Calculated properties

Formula, Symmetry, System, Functional, Remark, Result
SnZnSeTe, R3m, -, DFT (PBEsol), -, density of states within about 0.4 eV of the Fermi level 0.229 states/eV per atom
WMoGeSi3, Amm2, "(010) face, d_slab = 6.8 Å", DFT (PBEsol), -, surface energy 2.33 J/m2
AlCu intermetallic, P-1, -, DFT (PBEsol), -, lattice constant a 4.058 Å; lattice constant b 6.313 Å; lattice constant c 6.328 Å
ZnGeN2, R3m, "(11-20) face, d_slab = 8.1 Å", r2SCANh, -, ionization energy 5.99 eV
TaNbN2 (tantalum niobium nitride), P-6, "substitutional Hf on the Ta site (Hf_Ta) (3-fold site), 1 out of 9", PET-OMAD-S (machine-learned potential), -, substitution energy -0.57 eV
SnPbSeTe, P4/nmm, "(100) face, d_slab = 6.6 Å", DFT-LDA, -, ionization energy 4.41 eV
rock-salt SnTe, Fm-3m, "In substituting for Sn, 1 in 16", MACE-MPA-0 (machine-learned potential), -, substitution energy 0.00 eV
ScNbSe4 (scandium niobium selenide), P2/m, "sheet, thickness of 2 layers", rev-vdW-DF2, -, density of states within about 0.2 eV of the Fermi level 0.170 states/eV per atom
Al5P4As, R3m, "neutral vacancy on the P sublattice (V_P) (site 1 of 4), 30 atoms/cell", PBEsol+D3, -, calculated gap between filled and empty levels 0.000 eV
TiMoSe4 (titanium molybdenum selenide), P-6m2, "substitutional Ta on the Mo site (Ta_Mo), 1 out of 4", r2SCAN+rVV10, -, density of states within about 0.4 eV of the Fermi level 0.386 states/eV per atom
TiWSi4 (titanium tungsten silicide), Amm2, "(010) face, d_slab = 8.4 Å", RPBE, -, work function 4.47 eV
SiCO4, C2221, -, DFT (PBE), -, calculated smallest direct gap 6.488 eV
Zr3CN2, P-3m1, -, PET-MAD-S 1.6 (machine-learned potential), -, energy of formation -1.72 eV/atom
YInSSe2, -, sheet, HSEsol, doubtful, ionization energy 7.56 eV
Zn2Ti3O8 (zinc titanium oxide), R-3m, "neutral Zn-on-Ti antisite (Zn_Ti), 26-atom supercell, referenced to the pure elements", r2SCAN meta-GGA, doubtful: it includes the strain energy of another functional's geometry, defect formation energy 8.69 eV
NbSeSBr2, P-1, -, PET-OMat-S+D3(BJ) (machine-learned potential), -, lowest optical phonon at the zone centre (negative if imaginary) 69.51 cm⁻¹